Calculated properties

According to DFT-r2SCAN, MoPd5Zn4 in P4/mmm, No. 123 has an average volume per atom of 14 Å³/atom.

At the DFT-r2SCAN level, Sc6AgZn5 in Cmmm shows a real part ε1 of the complex permittivity for 633 nm light of 0.88 and an imaginary dielectric function ε2(633 nm) of 15.

According to r2SCAN+U, CrTcO4Cl in P-1, No. 2 has a hull distance of 78 meV atom⁻¹ and a density ρ of 3.84 g cm⁻³.

According to DFT-r2SCAN, V3RuRh4 in Amm2, No. 38 has a plasma energy ħω_p of 3.46 eV, an rms Fermi velocity ⟨v_F²⟩^(1/2) of 2.83 ×10⁵ m/s, a λ × ρ0 of 13.1 ×10⁻¹⁶ Ω m², a lowest free-carrier plasma energy of 3.05 eV, a largest intraband plasma frequency of 3.90 eV and a ρ × λ (best axis) of 10.5 ×10⁻¹⁶ Ω m².

According to r2SCAN+U+rVV10, CsZn2CrBr8 in R-3, No. 148 has a theoretical energy band gap of 1.5 eV.

According to r2SCAN shifted to the HSE06 gap, Ag2AuSbS4 in Pmn21 has a theoretical onset–gap separation (E_onset − E_gap) of 0.06 eV, an optical absorption edge at 10 μm⁻¹ (direct transitions only) of 2.30 eV, a direct optical absorption coefficient α at λ = 589 nm of 7.7 per μm and a theoretical maximum power conversion efficiency of a 0.5 μm thick solar cell from direct absorption of 29.4 %.

At the DFT-r2SCAN level, Sc2SbSe in P-6m2, No. 187 shows an electronic density of states N(EF) with SO coupling of 0.45 per eV per atom.

According to DFT-r2SCAN, NdNiC2 in Amm2 has a DOS(EF) of 0.38 per eV per atom.

At the r2SCAN+rVV10 level, Cs2RbH3 in I4/mmm shows an ab-plane effective electron mass of 0.52 m_0 and a me* along c of 0.58 m_0.

At the r2SCAN+U level, Li4ScUO6 in C2, No. 5 shows a magnetization M of 0.1 μB/atom.

According to DFT-r2SCAN, LaBiV2O8 in I-4m2, No. 119 has a bulk-to-shear modulus ratio of 3.43, a longitudinal elastic wave velocity (vl) of 5.51 km s⁻¹, a speed of sound (transverse waves) of 2.53 km s⁻¹, an average speed of sound of 2.85 km s⁻¹, a ΘD of 345 K and a lower limit of lattice thermal conductivity of 0.98 W/m-K.

At the DFT-r2SCAN level, Gd2CoGa8 in P4/mmm, No. 123 shows a 4s-projected electron count per Ga site in the occupied bands of 1.1, an occupied Ga 4s band center relative to the Fermi level of -6.32 eV, a 4p-projected electron count per Ga site in the occupied bands of 1.9 and an occupied Ga 4p band center relative to the Fermi level of -3.43 eV.

At the DFT-r2SCAN level, Hf4S in P2/c, No. 13 shows a stiffness matrix element C44 of 65.0 GPa, a stiffness matrix element C55 of 77.0 GPa, a stiffness matrix element C66 of 70.2 GPa, a stiffness matrix element C15 of -1.4 GPa, a stiffness matrix element C25 of 29.4 GPa and a stiffness matrix element C35 of -24.5 GPa.

According to DFT-r2SCAN, the 119Sn nuclear gamma resonance (NGR) spectrum of Au3InGaSn in P21/m, No. 11 has a Sn Mössbauer isomer shift with respect to CaSnO3 or SnO2 of 2.48 mm/s, a quadrupolar splitting for Sn of -0.08 mm/s, a principal component of the electric field gradient at the tin site of 0.84 ×10²¹ V/m² and an EFG asymmetry parameter η at the Sn site of 0.69.

According to DFT-HSE06, Ni2PaO6 in C2/m, No. 12 has a theoretical energy band gap of 0.0 eV.

At the r2SCAN shifted to the HSE06 gap level, alpha-BaCu4S3 shows a long-wavelength limit of the optical refractive index n∞ of 2.79, an ion-clamped dielectric constant of 7.76, a real refractive index (589 nm) of 3.22, a long-wavelength birefringence of 0.176, a birefringence at a wavelength of 589 nm of 0.323 and an optical absorption edge at 1 μm⁻¹ (direct transitions only) of 2.10 eV.

At the r2SCAN+rVV10 level, C6H14Cl2MnN2O4 in P21, No. 4 shows a shortest H–O distance of 0.98 Å, a shortest N–H distance of 1.02 Å, a shortest H–C distance of 1.09 Å, a shortest C–O distance of 1.24 Å, a shortest H–Cl distance of 2.09 Å and a shortest Mn–O distance of 2.16 Å.

At the DFT-r2SCAN level, Ca2PdH6 in I4/mmm, No. 139 shows a 4d-projected electron count per Pd site in the occupied bands of 9.2, an occupied Pd 4d band center relative to the Fermi level of -4.57 eV, a 1s-projected electron count per H site in the occupied bands of 1.4 and an occupied H 1s band center relative to the Fermi level of -4.65 eV.

According to DFT-r2SCAN, V5Ru6Ge in P2/m, No. 10 has a stiffness matrix element C44 of 126 GPa, a stiffness matrix element C55 of 85.3 GPa, a stiffness matrix element C66 of 115 GPa, a stiffness matrix element C15 of -25.8 GPa, a stiffness matrix element C25 of 43.7 GPa and a stiffness matrix element C35 of -19.1 GPa.

According to DFT-HSE06, Gd5Co2O12 in P1 has a theoretical direct band gap of 1.77 eV.

At the r2SCAN+rVV10 level, Rb2Mn2US6 in C2/m, No. 12 shows a magnitude of the Mn spin magnetic moment with spin-orbit coupling of 4.02 μB, a magnitude of the U spin magnetic moment with spin-orbit coupling of 1.30 μB and a total ms (with SOC) of 9.93 μB per formula unit.

At the DFT-HSE06 level, Mg2ScSe3 in C2/m, No. 12 shows a theoretical direct band gap of 0.57 eV.

At the r2SCAN+rVV10 level, C3H18N3Na3O9S3 in R-3, No. 148 shows a stiffness matrix element C15 of 0.2 GPa.

At the r2SCAN+rVV10 level, ordered Cd0.75Zn0.25Br2 in R-3m, No. 166 shows an effective hole mass parallel to the ab plane of 2.4 m_0 and a mh* along c of 1.4 m_0.

According to DFT-r2SCAN, Pt4AuZn in P4/mmm has a formation enthalpy of -0.2 eV per atom.

According to DFT-HSE06, LiNpSeS in R3m, No. 160 has a theoretical energy band gap of 1.1 eV.

According to DFT-r2SCAN, Li2CuNbS4 in Pmn21, No. 31 has a hull distance of 35 meV atom⁻¹, a cohesive energy of 4.27 eV per atom and a density ρ of 3.01 g cm⁻³.

According to r2SCAN shifted to the HSE06 gap, NiIrSe6 in P-1, No. 2 has a long-wavelength limit of the optical refractive index n∞ of 3.59, an ion-clamped dielectric constant of 12.9, a real refractive index (589 nm) of 4.00, a long-wavelength birefringence of 0.604, a birefringence at a wavelength of 589 nm of 1.245 and an optical absorption edge at 1 μm⁻¹ (direct transitions only) of 1.08 eV.

At the DFT-r2SCAN level, CaYCuSe3 in Cmcm, No. 63 shows a hydrostatic pressure coefficient of the energy gap of -13.2 meV/GPa, a theoretical volume deformation potential of the band gap aV of 0.70 eV, a theoretical volume deformation potential of the minimum direct band gap of -0.27 eV and a bulk modulus −V(∂P/∂V) of 53.2 GPa.

At the DFT-r2SCAN level, Hf2CuN in Cmcm shows an average volume per atom of 14 Å³/atom.

At the r2SCAN shifted to the HSE06 gap level, NaLaCu2F8 in I422 shows a long-wavelength limit of the optical refractive index n∞ of 1.49, an ion-clamped dielectric constant of 2.23, a real refractive index (589 nm) of 1.50, a long-wavelength birefringence of 0.023, a birefringence at a wavelength of 589 nm of 0.025 and a constringence of 81.

At the DFT-r2SCAN level, Fe2Co in Cmmm, No. 65 shows an orbital-resolved DOS at EF for Fe 3d (eV⁻¹ per Fe atom) of 0.28 and an orbital-resolved DOS at EF for Co 3d (eV⁻¹ per Co atom) of 0.27.